{"formula": "ordered Hf0.5Zr0.5O2", "sg": "C2/m", "case": "cell parameters taken from HfTiO4", "xc": "r2SCAN meta-GGA", "average distance from each atom to its closest neighbor [angstrom]": 1.943, "avg. NN distance at the Zr site (6 neighbors) [angstrom]": 2.057}
{"formula": "39R-SiC", "sg": "R3m", "case": "+4.5% biaxial strain in the (0001) plane, other dimensions held", "xc": "DFT (PBEsol)", "average distance from each atom to its closest neighbor [angstrom]": 1.908, "distance from carbon to the closest atom in its first coordination shell [angstrom]": 1.906, "longest C–neighbour distance in the first coordination sphere [angstrom]": 1.958}
{"formula": "ordered Sn0.5Si0.5O2", "sg": "Cc", "case": "uniaxially strained by -1.5% along [100], zero transverse strain", "xc": "DFT (PBE)", "average distance from each atom to its closest neighbor [angstrom]": 1.738, "distance from silicon to the closest atom in its first coordination shell [angstrom]": 1.622, "longest Si–neighbour distance in the first coordination sphere [angstrom]": 1.638}
{"formula": "NbW2MoSe8", "sg": "Pmm2", "case": "+1.5% biaxial strain in (010), no Poisson relaxation", "xc": "r2SCAN+D3(BJ)", "average distance from each atom to its closest neighbor [angstrom]": 2.545, "distance from tungsten to the closest atom in its first coordination shell [angstrom]": 2.532, "longest W–neighbour distance in the first coordination sphere [angstrom]": 2.553}
{"formula": "ordered Ta0.25Nb0.75N", "sg": "C2", "case": "+1.5% shear, axes [100] and [001]", "xc": "DFT (PBEsol)", "average distance from each atom to its closest neighbor [angstrom]": 2.202, "distance from tantalum to the closest atom in its first coordination shell [angstrom]": 2.200, "longest Ta–neighbour distance in the first coordination sphere [angstrom]": 2.241}
{"formula": "SnSi2", "sg": "Cm", "case": "uniaxially strained by +3.6% along [100], zero transverse strain", "xc": "DFT (PBEsol)", "average distance from each atom to its closest neighbor [angstrom]": 2.463, "distance from silicon to the closest atom in its first coordination shell [angstrom]": 2.363, "longest Si–neighbour distance in the first coordination sphere [angstrom]": 2.614}
{"formula": "ZnReS4", "sg": "P2/m", "case": "cell parameters taken from CrReS4", "xc": "DFT (PBEsol)", "average distance from each atom to its closest neighbor [angstrom]": 2.218, "avg. NN distance at the Zn site (6 neighbors) [angstrom]": 2.376}
{"formula": "Na3CuCl4", "sg": "P-43m", "case": "on the lattice of Na3CuBr4", "xc": "DFT (PBE)", "average distance from each atom to its closest neighbor [angstrom]": 2.622, "mean first-shell distance at the Cl site [angstrom]": 2.472}